First-principles data

MACE-MPA-0 (machine-learned potential) run on PZT 50/50 (Pb₂ZrTiO₆) [Amm2] (remark: without LO-TO splitting) finished: top optical phonon = 786 cm-1
GFN1-xTB (tight binding) run on CGe₂Si₃ [P3m1], under biaxial strain of -1% in the (101̄0) plane finished: volume = 19.9 Å³/atom
GGA-PBE run on hexagonal diamond silicon finished: lattice constant a = 3.856 Å, lattice constant c = 6.371 Å, density = 2.275 g/cm³, mean distance to the nearest neighbour = 2.366 Å; vs measured: a = 3.8, c = 6.28 Å (δ, hP4, metastable, decompressed from β-Si); Si (diamond type, Fd-3m): density = 2.33 g/cm³
GGA-PBEsol run on ZrTaTi2Si4 [Cmmm], +1% uniaxial strain along [100] finished: volume = 15.4 Å³/atom
GGA-PBEsol run on tin nitride (Sn₃N₄) [P31c] finished: mean electron mass = 0.09 m_e
GGA-PBE run on VW [Cmmm] finished: volume = 14.8 Å³/atom
MACE-MPA-0 (machine-learned potential) run on CaFe₂HfO₆ [R32] (remark: without LO-TO splitting) finished: top optical phonon = 571 cm-1
GGA-PBEsol run on CuTiZr [I4mm], fixed HfZrCu cell finished: density of states within about 0.2 eV of the Fermi level = 0.664 states/eV per atom, mean Fermi velocity = 3.132 10⁵ m/s
rSCAN run on B3AlN2As2 [P3m1] finished: theoretical band gap = 0.00 eV
GGA-PBEsol run on C₂HfW₃ [P6₃/mmc] (remark: without LO-TO splitting) finished: top optical phonon = 704 cm-1
PBE+D3(BJ) run on S₅Se₃SnTaW₂ [P3m1], under biaxial strain of +2.4% in the (0001) plane finished: mean in-plane stress, positive in tension = 4.017 GPa
SevenNet-0 (machine-learned potential) run on Br₆IrRu [P3̄1m] (remark: doubtful: it includes the strain energy of another functional's geometry) finished: energy of formation = -0.41 eV/atom
PET-MAD-S 1.6 (machine-learned potential) run on CdPdSi [Fmmm], at 1.5 GPa finished: volume = 16.8 Å³/atom
r2SCAN meta-GGA run on InLuO₃ [R3̄c] finished: energy of formation = -2.67 eV/atom
DFT-LDA run on In5P2As2Sb [Imm2], -1.5% biaxial strain in the (001) plane finished: volume = 27.2 Å³/atom
rigid-ion Morse (force field) run on Mg₂O₃Zn [P3̄m1], under biaxial strain of -0.75% in the (0001) plane finished: energy relative to the unstrained cell = 1.214 meV/atom, mean in-plane stress, positive in tension = -2.801 GPa
DFT-LDA run on SeTe₂Zn₃ [C2/m] finished: energy of formation = -0.24 eV/atom
GGA-PBE run on eta carbide (Fe₂C), antiferromagnetic order between adjacent (001) planes finished: net moment = 0.00 μB/atom; vs measured: Fe2C (ε): saturation moment per atom = 1.15 μB
GGA-PBEsol run on Ge₄Mn₃Ru [R3], at 4 GPa finished: net moment = 0.83 μB/atom
HSE06@PBE run on Ge3N4 [P31c], +1.2% uniaxial strain along [0001] finished: theoretical smallest direct gap = 3.745 eV
GGA-PBE run on NaLaTi2O6 [P4/mmm], -1% biaxial strain in the (110) plane finished: volume = 11.8 Å³/atom
HSE06@PBE run on zinc-blende CdTe [F-43m] finished: theoretical band gap = 1.44 eV; vs measured: band gap = 1.45 eV (bulk)
PBE+D3(BJ) run on MoS₈Sn₂Ta [Pmm2], under biaxial strain of +0.5% in the (010) plane finished: density of states within about 0.4 eV of the Fermi level = 0.397 states/eV per atom, energy relative to the unstrained cell = 0.407 meV/atom, mean in-plane stress, positive in tension = 0.712 GPa
PBE+D3(BJ) run on S₃SeSnZr [P3m1], under biaxial strain of -3.6% in the (0001) plane finished: volume = 21.8 Å³/atom